VW [#227], (001) slab, 12.2 Å thin film
functional: AM05
remark: doubtful: it includes the strain energy of another functional's geometry
surface energy: 3.97 J m-2

ZrNiCuAl [#216], (110) slab, 6.5 Å thin film
functional: HSE12s
remark: doubtful: it includes the strain energy of another functional's geometry
surface energy: 1.90 J m-2